First-principles data

compound, space group, system, theory, remark, result
Co2TlSe2, I4/mmm, "(101) surface, 10.9 Å film", DFT (PBEsol), -, mean distance to the nearest neighbour 2.354 Å; distance between the film's outermost nuclei 10.49 Å; shortest distance between two atoms 2.151 Å
MgSiPAs, Cc, "(010) surface, 16.5 Å film", DFT-LDA, -, electron affinity 4.47 eV
MgZrPdCu, F-43m, "(110) surface, 11.3 Å film", r2SCAN meta-GGA, -, work function 3.75 eV
AgTi2, "I4/mmm, #139", "(101) surface, film 14.1 angstroms in thickness", HSE06 hybrid DFT, -, density of states within about 0.2 eV of the Fermi level 0.529 states/eV per atom
Ti3Co3NiPtAl2, Cm, -, PET-OMat-S (machine-learned potential), -, bulk modulus 161 GPa
Ga2SeS, "P-3m1, #164", "2D sheet, number of layers: 3", r²SCAN+D3(BJ), doubtful, ionization potential 5.70 eV
GaIn2AsSb2, "I-4m2, #119", "(100) surface, film 6.6 angstroms in thickness", r2SCAN meta-GGA, -, electron affinity 4.45 eV
Al2GaZr, "I4/mmm, #139", "neutral Ga-on-Al antisite defect (Ga(Al)), supercell of 36 atoms", r²SCAN+SOC, -, density of states within about 0.4 eV of the Fermi level 0.303 states/eV per atom